First-principles data

Sc$_6$Sb$_3$AsSe$_2$(010) slab (space group C2/m, #12), film thickness 11.8 Å / HSE06 / electronic DOS in a window of about ±0.2 eV centered on the Fermi energy: 0.399 states/eV per atom
CuAl$_8$(110) slab (space group I4/mmm, #139), film thickness 11.9 Å / LDA / electronic DOS in a window of about ±0.2 eV centered on the Fermi energy: 0.375 states/eV per atom
ZrTi2Nb2N5 (space group I4mm), (110) surface, 6.5 Å film / HSE06 (remark: doubtful) / electronic DOS in a window of about ±0.2 eV centered on the Fermi energy: 0.302 states/eV per atom
MnFe$_2$Co$_3$ (space group Cmmm, #65) / HSE06 / electronic DOS in a window of about ±0.2 eV centered on the Fermi energy: 0.359 states/eV per atom / spin polarisation near the Fermi level: -38.15 % / largest single-site spin moment (m$_{max}$): 3.593 μ_B
Ag$_3$Cu$_4$ (space group Cm, #8) / HSE06 / electronic DOS in a window of about ±0.2 eV centered on the Fermi energy: 0.252 states/eV per atom
Ti$_5$RuFe$_4$(110) slab (space group P4/mmm, #123), film thickness 4.2 Å / r2SCAN / electronic DOS in a window of about ±0.2 eV centered on the Fermi energy: 1.157 states/eV per atom
Au2Al (space group Fm-3m) / LDA / electronic DOS in a window of about ±0.2 eV centered on the Fermi energy: 0.336 states/eV per atom / Fermi-surface average of v$_F$: 12.96 10⁵ m/s
TiPt$_2$(010) slab (space group Immm, #71), film thickness 5.7 Å / PBEsol / electronic DOS in a window of about ±0.2 eV centered on the Fermi energy: 0.943 states/eV per atom
B2 VRu (space group Pm-3m, #221) / r2SCAN+SOC / electronic DOS in a window of about ±0.2 eV centered on the Fermi energy: 1.556 states/eV per atom / Fermi-surface average of v$_F$: 3.159 10⁵ m/s
Sn$_2$Se$_3$ (space group R-3c, #167) / r2SCAN+D3(BJ) / electronic DOS in a window of about ±0.2 eV centered on the Fermi energy: 0.581 states/eV per atom
LaPb (space group I41/amd), (001) surface, 11.0 Å film / r2SCAN+SOC / electronic DOS in a window of about ±0.2 eV centered on the Fermi energy: 0.705 states/eV per atom
Pd$_3$In$_2$Sb, (110) slab, ~12 Å thick, indexed on the ordered crystal's axes, outermost In replaced by Cd / HSE06 / electronic DOS in a window of about ±0.2 eV centered on the Fermi energy: 0.226 states/eV per atom
Zr$_2$ZnIn (space group Pmmm, #47) / vdW-DF2 / electronic DOS in a window of about ±0.2 eV centered on the Fermi energy: 0.756 states/eV per atom / Fermi-surface average of v$_F$: 3.438 10⁵ m/s
Mo$_2$O$_3$(10-11) slab (space group R-3c, #167), film thickness 9.7 Å / HSE06 / electronic DOS in a window of about ±0.2 eV centered on the Fermi energy: 0.238 states/eV per atom
Ta8Pd (space group I4/mmm), (100) surface, 9.6 Å film / HSE06 / electronic DOS in a window of about ±0.2 eV centered on the Fermi energy: 0.687 states/eV per atom
IrB(11-20) slab (space group P-6m2, #187), film thickness 4.5 Å / PBEsol / electronic DOS in a window of about ±0.2 eV centered on the Fermi energy: 0.632 states/eV per atom